DFT results

WC (P-6m2), WC-type structure, in compression along [2-1-10], other stresses relaxed by r2SCAN meta-GGA => d(W–C) of the most stretched bond at compressive strain εc = 0% 2.199 Å, d(W–C) of the most stretched bond at compressive strain εc = 0.8% 2.194 Å, d(W–C) of the most stretched bond at compressive strain εc = 2% 2.187 Å, d(W–C) of the most stretched bond at compressive strain εc = 4% 2.175 Å, d(W–C) of the most stretched bond at compressive strain εc = 6% 2.164 Å, d(W–C) of the most stretched bond at compressive strain εc = 8% 2.154 Å